Compound & Space group & Case & Method & Remark & Result & experimental value \\
\hline
MgTiF6 & Fm-3m & - & r²SCAN0 & - & calculated maximum gap around the Fermi energy 8.039 eV; calculated energy gap between occupied and unoccupied states 8.039 eV & - \\
WMoSSe3 & R3m & - & HISS & - & calculated maximum gap around the Fermi energy 1.038 eV; calculated energy gap between occupied and unoccupied states 1.038 eV & - \\
La3NbO7 & Cmcm & calcium-on-lanthanum substitution (Ca_La) (4-fold site), 16.7% Ca-doped & DFT-HSE06 & doubtful: the run may have ended in a false, metastable or unconverged electronic or spin state & calculated maximum gap around the Fermi energy 3.945 eV; calculated energy gap between occupied and unoccupied states 0.000 eV; largest on-site spin moment 0.140 Bohr magnetons & undoped La3NbO7 (phase not stated): band gap 3.9 eV (powder) \\
Ga2S2Te & I41md & - & DFT-PBEsol & - & calculated maximum gap around the Fermi energy 1.997 eV; calculated energy gap between occupied and unoccupied states 1.997 eV & - \\
BeCu2SiS4 & I-42m & cobalt-on-copper substitution (Co_Cu), site fraction 1/10 & RS-DDH & - & calculated maximum gap around the Fermi energy 1.992 eV; calculated energy gap between occupied and unoccupied states 1.992 eV; total magnetic moment per cell 2 Bohr magnetons; largest on-site spin moment 1.792 Bohr magnetons & - \\
GeCu2O4 & C2/c & - & GW (G₀W₀@r²SCAN) & - & calculated maximum gap around the Fermi energy 3.046 eV; calculated energy gap between occupied and unoccupied states 3.046 eV & - \\
ordered Cd0.5Hg0.25Zn0.25Te & Amm2 & - & DFT-HSE06 & - & calculated maximum gap around the Fermi energy 1.105 eV; calculated energy gap between occupied and unoccupied states 1.105 eV & - \\
ordered K0.2Na0.8I & Immm & - & SOGGA & - & calculated maximum gap around the Fermi energy 3.530 eV; calculated energy gap between occupied and unoccupied states 3.530 eV & - \\
Ba2PbB6O12 & R-3 & neutral lead-on-barium antisite defect (Pb_Ba), 42 atoms per supercell & DD-RSH-CAM & - & calculated maximum gap around the Fermi energy 6.583 eV; calculated energy gap between occupied and unoccupied states 6.583 eV & - \\
ordered In0.25Al0.75Sb & I-42m & - & CAM-B3LYP & - & calculated maximum gap around the Fermi energy 3.946 eV; calculated energy gap between occupied and unoccupied states 3.946 eV & - \\
ScInO3 & R-3 & chlorine-on-oxygen substitution (Cl_O), 8.33% Cl-doped & DFT-PBEsol & - & calculated maximum gap around the Fermi energy 2.233 eV; calculated energy gap between occupied and unoccupied states 0.000 eV & - \\
Ag2ZnSiO4 & Pc & lead-on-silicon substitution (Pb_Si), site fraction 1/4 & DFT-HSE06 & doubtful & calculated maximum gap around the Fermi energy 1.515 eV & - \\